Formula, System, Method, Remark, Adsorption energy (negative if bound) [eV]
"MeOH adsorbed on dried amorphous SiO2, with strained, exposed Si and 1.4 free OH per nm²", "coverage 0.69 per nm², intact", ωB97M-V//r²SCAN+rVV10, "the same calculation in r2SCAN+rVV10 missed its lab check; one small patch, and a learned potential made the glass; the surface is metastable, as it has a lower form", -1.30